Computed values

interstitial Ag atom in organosilicate glass (SiCOH) with one methyl per three Si atoms, charge state +1, averaged over cells; RPA on r2SCAN's orbitals (remark: not checked against measurements; the glass is a bond-switching model; from 1 of 3 cells); change from r2SCAN in the barrier to migrate 10 Å from its lowest site -0.03 eV
single interstitial Li atom in a-TiSi<sub>2</sub>O<sub>6</sub>, charge state +1, averaged over cells; RPA on r2SCAN's orbitals (remark: not checked against measurements; a learned potential made the glass; from 1 of 2 cells); change from r2SCAN in the barrier to migrate 10 Å from its lowest site -0.09 eV